Calculated properties

In the lab, IrMn3 (L12 (AuCu3 type), Pm-3m) shows a band gap of 0 eV (metallic, no gap).
Q: What does DFT-PBEsol give for IrMn3 (Pm-3n) (remark: not the ground state)?
A: The computed band gap Eg is 0.00 eV.